First-principles data

When a (100)-oriented surface of F5Fr2OV (space group I4mm, No. 107) (t_film = 6.3 Å) is calculated with HSE06 hybrid DFT, the computed direct band gap is 5.038 eV. When a (010)-oriented surface of CaP4 (space group P21/c, No. 14) (t_film = 12.9 Å) is calculated with HSE06 hybrid DFT, the computed direct band gap is 1.540 eV. When the (110) surface of MgZnS2 (space group I-42d) (7.8 Å film) is calculated with BLYP, the computed direct band gap is 3.183 eV. When a sheet of SSe3Sn2 (space group Pmn21, No. 31) (2 monolayers) is calculated with DFT-LDA, the computed direct band gap is 0.792 eV.